Computed values

BaRhV2O8 (space group P-3) was studied in r2SCAN, where its E_hull equals 66 meV per atom, its cohesive energy equals 5.60 eV per atom and its volumetric mass density equals 4.51 g/cm³.

Within r2SCAN + spin-orbit coupling, ScInF4 (space group C2/c) is found to have a hole-band spin splitting of 0.00 meV, a linear-in-k valence-band spin-splitting parameter of 0.00 eV Å, a conduction-band spin splitting Δc of 0.00 meV and a conduction-band spin-splitting coefficient α of 0.00 eV Å.